| Crystal | Symmetry | System | Method | Remark | Result |
|---|---|---|---|---|---|
| rhombohedral Hg4Se3Te | No. 160 | - | r2SCAN | - | lattice constant a 4.443 Å; lattice constant c 43.52 Å; density 7.813 g/cm³; mean distance to the nearest neighbour 2.693 Å; shortest distance from Te to its first shell of neighbours 2.794 Å; longest distance from Te to its first shell of neighbours 2.836 Å |
| tetragonal BaFe2C2 | No. 139 | - | HSE06 | - | energy of formation 0.52 eV/atom |
| hexagonal Sc2SeS | No. 194 | - | PBEsol | without LO-TO splitting | top optical phonon 370 cm-1 |
| monoclinic Lu2BiAsO8 | No. 5 | biaxially strained by -2.4% in the (001) plane | PET-OMat-S (machine-learned potential) | - | energy relative to the unstrained cell 11.19 meV/atom; mean in-plane stress, positive in tension -6.235 GPa |